Calculated properties

According to r2SCAN, Sc2MgCu2Au2Al (P-4m2) has a mean imaginary dielectric constant ε₂ due to interband transitions at wavelengths of 800 to 2500 nm of 36. At the r2SCAN level, TbNi2Sb2 (P4/nmm) shows a NN Ni–Sb separation of 2.45 Å and a NN Tb–Ni separation of 3.20 Å.